* zinc-blende AgBr: PBE+D3(BJ) (remark: doubtful) direction-averaged optical dielectric constant 4.409; vs observed: AgBr (Fm-3m): electronic permittivity = 4.6
* trigonal LiNbO3, uniaxially strained by -1% along [1-100]: r2SCAN+D3(BJ) direction-averaged optical dielectric constant 4.905, directionally averaged long-wavelength refractive index 2.215; vs observed: unstrained LiNbO3 (R3c): electronic permittivity = 4.5 (single crystal, at 1060 nm, square of refractive index at 1.06 um), refractive index = 2.2 (at 1550 nm)